Simulation summary

As₂Ba₂Mg (Ibam, #72) by r²SCAN and r²SCAN+rVV10 -> ε∞ 8.05, phonon contribution to the static permittivity 11.2, refraction index 2.84, birefringence δ 0.200, below-bandgap Fresnel reflectance 0.229, electronic polarizability 26.5 Å³ per formula unit
HfIN (R3̄m, #166) by r²SCAN with spin–orbit coupling (remark: The undoped crystal's own electrons and holes change the coefficient by 10 μV/K or more up to 10¹⁸ per cm³ at 900 K, and the second set's often at heavier doping and lower temperature too. Those values hang on the gap, and on giving electrons and holes the same relaxation time. r2SCAN usually makes a gap too narrow. HSE06 gives these bands a gap of 1.32 eV) -> undoped conductivity σ divided by scattering time τ at 600 K 0.0025 ×10¹⁸ per Ω m s, undoped conductivity σ divided by scattering time τ at 900 K 0.061 ×10¹⁸ per Ω m s
perovskite LaN₃W by HSE06 with spin–orbit coupling -> Seebeck coefficient Sa of the undoped material at 900 K -165 μV K⁻¹, Sc (undoped, 900 K) -269 μV K⁻¹
MnS₄Y₂ (Fd3̄m, #227) by r2SCAN -> yttrium phonon band centre 149 cm-1, manganese phonon band centre 149 cm-1, sulfur phonon band centre 228 cm-1